Computed values

Ba2 Ca1 La1 Se4 [P2/m, No. 10]
functional: r2SCAN+rVV10
distance between the nearest calcium and selenium atoms: 3.02 Å
distance between the nearest lanthanum and selenium atoms: 3.04 Å
distance between the nearest barium and selenium atoms: 3.24 Å

C1 Si3 Sm5 [P6₃/mcm, No. 193]
functional: r2SCAN
average volume per atom: 23.9 Å3/atom

C1 La6 O1 Sn2 [Fm3̄m, No. 225]
functional: r2SCAN
distance between the nearest lanthanum and carbon atoms: 2.55 Å
distance between the nearest lanthanum and oxygen atoms: 2.59 Å
distance between the nearest lanthanum and tin atoms: 3.63 Å

Ca2 Ir3 Pt1 Si4 [P4̄m2, No. 115]
functional: r2SCAN
Ir 5d PDOS per atom integrated over occupied states: 8.2
EF-referenced center of mass of the occupied Ir 5d partial DOS: -3.47 eV
Pt 5d PDOS per atom integrated over occupied states: 9.0
EF-referenced center of mass of the occupied Pt 5d partial DOS: -4.68 eV
Si 3p PDOS per atom integrated over occupied states: 2.9
EF-referenced center of mass of the occupied Si 3p partial DOS: -4.32 eV

Ca2MgZn2 [Cmmm]
functional: r2SCAN
reflectance at 450 nm: 58 %
reflectance at 550 nm: 70 %
reflectance at 633 nm: 69 %
reflectance at 650 nm: 70 %

La2 Ni1 O6 Zn1 [C2/m, No. 12]
functional: r2SCAN+U shifted to the HSE06 gap
computed energy difference ΔE (absorption onset minus band gap): 0.68 eV
direct optical absorption onset E_onset at 10 μm⁻¹: 2.90 eV
absorption coefficient at 589 nm from direct transitions: 0.00 per μm
ideal PCE at 0.5 μm absorber thickness (direct transitions only): 5.9 %

KAg2MnCl8 [P-1]
functional: r2SCAN+U+rVV10
principal component of the electric field gradient at the manganese site: -0.64 ×10²¹ V/m²
EFG asymmetry (Mn): 0.78
magnitude of the Mn quadrupole coupling constant: 5.10 MHz
Mn NQR frequency ν_NQR (highest line): 1.40 MHz

In2 K2 Te3 [C2/m, No. 12]
functional: r2SCAN+rVV10
E above hull: 0.0 meV atom⁻¹
cohesive energy of the solid: 2.97 eV/atom
ρ: 4.40 g cm⁻³
E_form (SOC): -0.878 eV/atom

Ga1 Sr1 Zn2 [Amm2, No. 38]
functional: r2SCAN
real part of the dielectric function at 633 nm: -0.99
ε2 at 633 nm: 20

As2 Lu3 Se1 [P3̄m1, No. 164]
functional: r2SCAN
bare intraband plasma frequency ħω_p: 4.20 eV
smallest principal Drude plasma energy ħω_p: 3.53 eV
lowest volume plasmon energy Ep: 1.43 eV
width of the transparent region above the plasmon frequency: 0.41 eV
absorptance averaged over the solar spectrum in the opaque limit: 58 %
visible transmittance T_vis at a film thickness of 10 nm: 60 %

As1 Ba2 Pt4 Sn3 [P4̄m2, No. 115]
functional: r2SCAN
Bader volume averaged over Ba sites: 25.1 Å³
Bader volume averaged over Pt sites: 25.8 Å³
Bader volume averaged over Sn sites: 20.7 Å³
Bader volume averaged over As sites: 20.7 Å³

Ni5O4(AsO4)2 [C2]
functional: r2SCAN+U shifted to the HSE06 gap
computed energy difference ΔE (absorption onset minus band gap): 0.35 eV
direct optical absorption onset E_onset at 10 μm⁻¹: 1.58 eV
absorption coefficient at 589 nm from direct transitions: 0.75 per μm
ideal PCE at 0.5 μm absorber thickness (direct transitions only): 20.2 %

RbSnAs [P3m1]
functional: r2SCAN+rVV10
in-plane (ab) hole effective mass: 1.3 m0
hole effective mass along the c axis: 0.16 m0

Ti4CoPd3 [P4/mmm]
functional: r2SCAN
width of the energy range where the principal components of Re ε differ in sign: 0.00 eV
mean imaginary dielectric constant ε₂ due to interband transitions at wavelengths of 800 to 2500 nm: 48

ScNiCuGa [F-43m]
functional: r2SCAN
intraband plasma frequency: 4.83 eV
rms Fermi velocity ⟨v_F²⟩^(1/2): 4.79 ×10⁵ m/s
figure of merit ρ0λ: 10.6 ×10⁻¹⁶ Ω m²

Ca1 Cl6 Fe2 [C2/m, No. 12]
functional: r2SCAN+U+rVV10
effective mass of electrons in the layer plane: 2.5 m0
electron effective mass mn* (density of states): 4.5 m0
effective DOS Nc (T = 300 K): 2.4e+20 cm⁻³
energy offset of the next same-spin conduction band: 0.19 eV
mh: 7.2 m0
hole mass mh along the layers: 4.8 m0